crystal; symmetry; case; theory; mean distance to the nearest neighbour [Å]; distance between the film's outermost nuclei [Å]; shortest distance between two atoms [Å]
Ga₂AsN; Cm; (010) surface plane, film thickness 10.7 Å; DFT (PBEsol); 2.047; 10.18; 1.853
Hf₃CN₂; Immm; (010) surface plane, film thickness 6.9 Å; DFT (PBE); 2.221; 4.687; 2.166
LiAgSe; P2₁; (100) surface plane, film thickness 12.3 Å; DFT (PBEsol); 2.537; 11.85; 2.459
CaSrF₄; R3̄m; (112̄0) surface plane, film thickness 4.0 Å; DFT (PBEsol); 2.271; 2.187; 2.229